compound  case  functional  remark  work-function-corrected C 1s binding energy shift vs. C with 4 bonded H neighbours in CH4 vapour (Φ of the adsorbate-free surface added) [eV]
bare Ru(0001) surface  C atom (bonded to 2 H, and to 3 Ru of the surface) of intact adsorbed CH2, adsorbed at a surface density of 0.99 × 10¹⁴ per cm²  RPBE ΔSCF on r²SCAN+rVV10 geometries  not checked against measurements  -2.38